Simulation summary

| crystal | system | functional | remark | Maxwellian-averaged ionization rate coefficient at an electron temperature of 2 eV [m³/s] | Maxwellian-averaged ionization rate coefficient at an electron temperature of 3 eV [m³/s] | Maxwellian-averaged ionization rate coefficient at an electron temperature of 5 eV [m³/s] | Maxwellian-averaged ionization rate coefficient at an electron temperature of 10 eV [m³/s] |
|---|---|---|---|---|---|---|---|
| gaseous CoCp(CO)(SMe2) | name: carbonyl(cyclopentadienyl)(dimethyl sulfide)cobalt | binary-encounter-Bethe (BEB) theory on G0W0 levels//ωB97X-D3(BJ) | not checked against measurements; a ground state's spin is unsure | 1.7e-15 | 9.2e-15 | 4.6e-14 | 2.1e-13 |
| gaseous VBr2 | name: vanadium dibromide | binary-encounter-Bethe (BEB) theory on Hartree-Fock orbitals with an ωB97M-V threshold | not checked against measurements | 3.6e-16 | 3.1e-15 | 1.9e-14 | 9.2e-14 |
| gaseous SiMe(SiH3) | name: methyl(silyl)silicon | binary-encounter-Bethe (BEB) theory on G0W0 levels//ωB97X-D3(BJ) | not checked against measurements | 7.1e-16 | 4.5e-15 | 2.4e-14 | 1.1e-13 |